According to SOGGA, TiW [Imma, No. 74] has a cell volume per atom of 16 Å3/atom. At the PBEsol level, CdZn₂STe₂ [I4̄m2, No. 119] (+1.5% strain applied along the [001] axis) shows a cell volume per atom of 27 Å3/atom.